Calculated properties

compound	symmetry	case	theory	result
Ag-In compound AgIn	Cmcm	-	G0W0@r2SCAN	lifetime of electrons at 2 eV by G0W0 17.1 fs; inelastic mean free path of electrons at 2 eV by G0W0 20.8 nm; inelastic mean free path of electrons at 5 eV by G0W0 4.2 nm; lifetime of holes at 2 eV by G0W0 11.6 fs; inelastic mean free path of holes at 2 eV by G0W0 12.8 nm
Au-Cd-Zn compound Au4Cd3Zn	P-3m1	-	G0W0@r2SCAN	lifetime of electrons at 2 eV by G0W0 16.3 fs; inelastic mean free path of electrons at 2 eV by G0W0 16.7 nm; inelastic mean free path of electrons at 5 eV by G0W0 3.8 nm; lifetime of holes at 2 eV by G0W0 10.4 fs; inelastic mean free path of holes at 2 eV by G0W0 10.1 nm
Ti-Pd compound TiPd3	I4/mmm	start: r²SCAN	G0W0@r2SCAN	lifetime of electrons at 2 eV by G0W0 4.8 fs; inelastic mean free path of electrons at 2 eV by G0W0 1.0 nm; lifetime of holes at 2 eV by G0W0 5.6 fs; inelastic mean free path of holes at 2 eV by G0W0 1.4 nm; inelastic mean free path of electrons at 5 eV by G0W0 1.3 nm
CaCu4Si3	P4/mmm	-	G0W0@r2SCAN	lifetime of electrons at 2 eV by G0W0 8.0 fs; inelastic mean free path of electrons at 2 eV by G0W0 5.3 nm; inelastic mean free path of electrons at 5 eV by G0W0 2.0 nm; lifetime of holes at 2 eV by G0W0 6.8 fs; inelastic mean free path of holes at 2 eV by G0W0 2.7 nm
Y-Ir compound YIr	Cmcm	-	G0W0@r2SCAN	lifetime of electrons at 2 eV by G0W0 6.9 fs; inelastic mean free path of electrons at 2 eV by G0W0 3.0 nm; inelastic mean free path of electrons at 5 eV by G0W0 0.6 nm; lifetime of holes at 2 eV by G0W0 3.1 fs; inelastic mean free path of holes at 2 eV by G0W0 1.0 nm
Ta-Au compound TaAu2	I4/mmm	-	G0W0@r2SCAN	lifetime of electrons at 2 eV by G0W0 2.5 fs; inelastic mean free path of electrons at 2 eV by G0W0 1.1 nm; inelastic mean free path of electrons at 5 eV by G0W0 1.1 nm; lifetime of holes at 2 eV by G0W0 6.2 fs; inelastic mean free path of holes at 2 eV by G0W0 3.7 nm
Cu-Ag-Zn compound CuAg2Zn3	P-3m1	-	G0W0@r2SCAN	lifetime of electrons at 2 eV by G0W0 21.6 fs; inelastic mean free path of electrons at 2 eV by G0W0 24.6 nm; inelastic mean free path of electrons at 5 eV by G0W0 5.4 nm; lifetime of holes at 2 eV by G0W0 13.1 fs; inelastic mean free path of holes at 2 eV by G0W0 9.4 nm
SrHf3S6	C2/m	start: r²SCAN	G0W0@r2SCAN	lifetime of electrons at 2 eV by G0W0 1.6 fs; inelastic mean free path of electrons at 2 eV by G0W0 1.0 nm; inelastic mean free path of electrons at 5 eV by G0W0 0.4 nm
pentaniobium trisilicide	I4/mcm	-	G0W0@r2SCAN	lifetime of electrons at 2 eV by G0W0 7.6 fs; inelastic mean free path of electrons at 2 eV by G0W0 2.0 nm; inelastic mean free path of electrons at 5 eV by G0W0 0.6 nm; lifetime of holes at 2 eV by G0W0 6.9 fs; inelastic mean free path of holes at 2 eV by G0W0 1.1 nm
CHf4N3	Pm-3m	-	G0W0@r2SCAN	lifetime of electrons at 2 eV by G0W0 7.9 fs; inelastic mean free path of electrons at 2 eV by G0W0 6.6 nm; inelastic mean free path of electrons at 5 eV by G0W0 1.2 nm; lifetime of holes at 2 eV by G0W0 10.2 fs; inelastic mean free path of holes at 2 eV by G0W0 6.9 nm
magnesium lead nitride Mg2PbN	Cmcm	-	G0W0@r2SCAN	lifetime of electrons at 2 eV by G0W0 7.0 fs; inelastic mean free path of electrons at 2 eV by G0W0 5.0 nm; inelastic mean free path of electrons at 5 eV by G0W0 1.6 nm; lifetime of holes at 2 eV by G0W0 6.0 fs; inelastic mean free path of holes at 2 eV by G0W0 2.6 nm
lead tin arsenide Pb2SnAs2	R-3m	start: r²SCAN	G0W0@r2SCAN	lifetime of electrons at 2 eV by G0W0 12.5 fs; inelastic mean free path of electrons at 2 eV by G0W0 15.6 nm; lifetime of holes at 2 eV by G0W0 9.7 fs; inelastic mean free path of holes at 2 eV by G0W0 6.7 nm; inelastic mean free path of electrons at 5 eV by G0W0 2.5 nm
As2Ge2Pb	R-3m	-	G0W0@r2SCAN	lifetime of electrons at 2 eV by G0W0 11.8 fs; inelastic mean free path of electrons at 2 eV by G0W0 13.0 nm; inelastic mean free path of electrons at 5 eV by G0W0 2.4 nm; lifetime of holes at 2 eV by G0W0 9.8 fs; inelastic mean free path of holes at 2 eV by G0W0 7.8 nm
GeHfSi	Cmcm	-	G0W0@r2SCAN	lifetime of electrons at 2 eV by G0W0 15.9 fs; inelastic mean free path of electrons at 2 eV by G0W0 9.6 nm; inelastic mean free path of electrons at 5 eV by G0W0 1.5 nm; lifetime of holes at 2 eV by G0W0 19.0 fs; inelastic mean free path of holes at 2 eV by G0W0 11.1 nm
Nb-W-Re compound Nb2WRe	Fm-3m	-	G0W0@r2SCAN	lifetime of electrons at 2 eV by G0W0 18.2 fs; inelastic mean free path of electrons at 2 eV by G0W0 10.3 nm; inelastic mean free path of electrons at 5 eV by G0W0 1.5 nm; lifetime of holes at 2 eV by G0W0 9.6 fs; inelastic mean free path of holes at 2 eV by G0W0 4.1 nm
rocksalt hafnium nitride	-	-	G0W0@r2SCAN	lifetime of electrons at 2 eV by G0W0 8.5 fs; inelastic mean free path of electrons at 2 eV by G0W0 9.1 nm; inelastic mean free path of electrons at 5 eV by G0W0 1.4 nm; lifetime of holes at 2 eV by G0W0 6.7 fs; inelastic mean free path of holes at 2 eV by G0W0 6.8 nm
niobium tungsten silicide Nb4WSi3	I4/mcm	-	G0W0@r2SCAN	lifetime of electrons at 2 eV by G0W0 7.4 fs; inelastic mean free path of electrons at 2 eV by G0W0 2.1 nm; inelastic mean free path of electrons at 5 eV by G0W0 0.6 nm; lifetime of holes at 2 eV by G0W0 7.0 fs; inelastic mean free path of holes at 2 eV by G0W0 1.4 nm
Ag2HgZn2	I4/mmm	-	G0W0@r2SCAN	lifetime of electrons at 2 eV by G0W0 17.3 fs; inelastic mean free path of electrons at 2 eV by G0W0 18.7 nm; inelastic mean free path of electrons at 5 eV by G0W0 4.6 nm; lifetime of holes at 2 eV by G0W0 15.1 fs; inelastic mean free path of holes at 2 eV by G0W0 18.2 nm
titanium platinum copper oxide Ti3Pt2CuO	Fd-3m	start: r²SCAN	G0W0@r2SCAN	lifetime of electrons at 2 eV by G0W0 2.5 fs; inelastic mean free path of electrons at 2 eV by G0W0 0.2 nm; lifetime of holes at 2 eV by G0W0 7.4 fs; inelastic mean free path of holes at 2 eV by G0W0 0.7 nm; inelastic mean free path of electrons at 5 eV by G0W0 0.3 nm
tantalum niobium carbide Ta3NbC4	R-3m	-	G0W0@r2SCAN	lifetime of electrons at 2 eV by G0W0 8.6 fs; inelastic mean free path of electrons at 2 eV by G0W0 5.6 nm; inelastic mean free path of electrons at 5 eV by G0W0 1.9 nm; lifetime of holes at 2 eV by G0W0 14.4 fs; inelastic mean free path of holes at 2 eV by G0W0 9.6 nm
Fe-Co-Au compound Fe8Co3Au	P4/mmm	start: r²SCAN	G0W0@r2SCAN	lifetime of electrons at 2 eV by G0W0 4.7 fs; inelastic mean free path of electrons at 2 eV by G0W0 1.1 nm; lifetime of holes at 2 eV by G0W0 8.7 fs; inelastic mean free path of holes at 2 eV by G0W0 1.0 nm; inelastic mean free path of electrons at 5 eV by G0W0 1.2 nm; ratio of majority to minority electrons' paths at 2 eV by G0W0 41.8
beta-dimolybdenum nitride	-	-	G0W0@r2SCAN	lifetime of electrons at 2 eV by G0W0 4.8 fs; inelastic mean free path of electrons at 2 eV by G0W0 1.5 nm; inelastic mean free path of electrons at 5 eV by G0W0 0.6 nm; lifetime of holes at 2 eV by G0W0 8.1 fs; inelastic mean free path of holes at 2 eV by G0W0 2.5 nm
Ag-Al compound AgAl4	R-3m	-	G0W0@r2SCAN	lifetime of electrons at 2 eV by G0W0 12.6 fs; inelastic mean free path of electrons at 2 eV by G0W0 15.7 nm; inelastic mean free path of electrons at 5 eV by G0W0 3.7 nm; lifetime of holes at 2 eV by G0W0 11.1 fs; inelastic mean free path of holes at 2 eV by G0W0 11.5 nm
Pt-Hg compound PtHg4	Im-3m	-	G0W0@r2SCAN	lifetime of electrons at 2 eV by G0W0 8.1 fs; inelastic mean free path of electrons at 2 eV by G0W0 10.0 nm; inelastic mean free path of electrons at 5 eV by G0W0 3.1 nm; lifetime of holes at 2 eV by G0W0 13.7 fs; inelastic mean free path of holes at 2 eV by G0W0 10.2 nm